First-principles data

r²SCAN+rVV10 run on rhombohedral V2CrGaO6 in R3 finished: largest spin moment on one atom = 2.437 μB
DFT-PBEsol run on monoclinic HfGaF5 in C2/c, substitutional niobium impurity at the hafnium site, 1/4 substitution (remark: doubtful: differences from other cells or methods may come from unequal k-meshes, smearings or other settings) finished: largest spin moment on one atom = 0.516 μB
HISS run on triclinic La2CoNiO5 in P-1 finished: largest spin moment on one atom = 2.634 μB
HISS run on trigonal CoAs2O6(10-11) surface in P-31m, 9.1 Å slab (remark: not the ground state) finished: largest spin moment on one atom = 2.749 μB
EV93 run on MnPt3O8, two-dimensional crystal finished: largest spin moment on one atom = 2.908 μB
DFT (r2SCAN) run on Sr2FeAuO6 in R-3 (remark: not the ground state) finished: largest spin moment on one atom = 3.815 μB
hybrid DFT (HSE06) run on elpasolite Rb2NaNiF6(110) surface, 5.9 Å slab finished: largest spin moment on one atom = 0.886 μB
DFT (r2SCAN) run on GdLuO3 in Pnma, (001) surface, 11.2 Å film finished: largest spin moment on one atom = 6.760 μB
DFT-PBEsol run on orthorhombic gadolinium indate in Pnma finished: largest spin moment on one atom = 6.853 μB
DFT (r2SCAN) run on MgBi2Te4, substitutional zirconium impurity at the bismuth site in a sheet, 1/8 substitution finished: largest spin moment on one atom = 0.434 μB
HISS run on rhombohedral NiAgF2 in R-3m finished: largest spin moment on one atom = 1.799 μB
DFT-PBEsol run on orthorhombic Mo2CoRh5 in Amm2 (remark: doubtful) finished: largest spin moment on one atom = 0.531 μB
WC run on VGeO4 in I41md, (110) surface, 8.9 Å film finished: largest spin moment on one atom = 1.123 μB
DFT-PBEsol run on rhombohedral MgMn2SnO6 in R3 finished: largest spin moment on one atom = 3.719 μB
HSE12 run on rhombohedral MnSnIn4S8 in R3m, neutral sulfur vacancy defect (next to 3 In and 1 Sn), 28 atoms per supercell (remark: not the ground state) finished: largest spin moment on one atom = 4.323 μB
r²SCAN+D3(BJ)-ATM run on rhombohedral RbZn2BO3Br2 in R32, substitutional gallium impurity at the zinc site, 1/8 substitution (remark: doubtful: the result may have an error that comes from the set-up or the analysis) finished: largest spin moment on one atom = 0.202 μB